Calculations on Pb1 Se3 Sr2 (Immm) with r2SCAN+rVV10 yield a ΔE$_{hull}$ of 8 meV/atom, a cohesive energy per atom of 4.33 eV/atom, a crystal density of 5.71 g cm⁻³ and a formation enthalpy with spin-orbit coupling of -1.770 eV/atom.